First-principles data

| crystal | space group | case | functional | remark | result |
|---|---|---|---|---|---|
| rhombohedral Al2 C1 S1 | R3m | Ge substitutional on Al (3-fold site), 7.14% Ge doping | DFT (LDA) | doubtful | net spin magnetisation per cell 0.000 μB; max. atomic spin moment m_s 0.000 μB |
| orthorhombic In2 N4 Sc1 Y1 | Pmmm | Mg substitutional on Y, 1 in every 4 substituted | RPBE | doubtful: it includes the strain energy of another functional's geometry | ΔE_sub 2.78 eV |
| NbP | I41md | neutral P vacancy, 36-atom cell, Nb-rich | PET-OMat-S (machine-learned potential) | - | defect formation enthalpy ΔH_f 2.02 eV |
| trigonal C2 Ge1 Si2 Sn1 | P3m1 | Ga substitutional on Ge, 25% Ga doping | DFT-PBE | - | cell parameter a 3.504 Å; cell parameter along the c axis 8.891 Å; average bond length at the dopant site (3 nearest neighbors) 2.315 Å; relative variation of the volume per atom -0.302 % |
| Ti3Te2SSe3 | - | sheet | PET-OMat-S (machine-learned potential) | doubtful: the cell and its end members may not have kept one structure | mixing enthalpy ΔH_mix with respect to TiSSe and TiTeSe in the same 2D structure 7.310 meV/atom |
| SrSiO3 | Pm-3m | neutral O vacancy, 40-atom cell, from the pure elements | DFT-PBEsol | - | defect formation enthalpy ΔH_f 5.94 eV |
| zinc-blende ZrC | F-43m | neutral O interstitial, 32-atom cell, C-rich | SCAN | doubtful: it includes the strain energy of another functional's geometry | defect formation enthalpy ΔH_f -2.13 eV |
| ZnInAlO4 | R3m | - | DFT-PBEsol | - | calculated E_g (direct) 1.799 eV |
| trigonal Ag3 Ca1 Li2 | P-3m1 | - | PET-OMat-S (machine-learned potential) | doubtful: the cell and its end members may not have kept one structure | ΔH_mix relative to LiAg (Pm-3m) and CaAg (Pm-3m) 21.4 meV/atom |
| Sn2GeSi | P-4m2 | Sb substituting for Ge, 12.5% Sb | DFT-r2SCAN | - | cell parameter a 4.317 Å; cell parameter along the c axis 6.130 Å; average bond length at the dopant site (4 nearest neighbors) 2.852 Å; relative variation of the volume per atom 2.266 % |
| Ge3CSi12 | R3 | - | DFT-PBE | - | mean density of states in a window of roughly ±0.4 eV centred on E_F 0.184 states/eV per atom; ΔH_mix relative to GeSi3 (R-3) and CSi3 (R-3) 49.55 meV/atom |
| monoclinic Ni4 V1 Zr1 | C2/m | - | PET-OMat-S (machine-learned potential) | - | V/N 13.0 Å³/atom |